Computed values

Within HISS, a threefold-coordinated Ge atom with three O neighbors and a dangling bond in the vicinity of the nitrided-GeO₂/Ge(001) interface (5.1 Å into the amorphous GeO2 from interface 1, total charge +1, reaction: Ge-H + H on an anion → bare Ge + H2) (remark: one path at one site in one model; not checked against measurements) is found to have a reactant-state energy measured from the separated neutral dangling bond, H₂ in vacuum and a hole at the valence band maximum of germanium of -1.32 eV.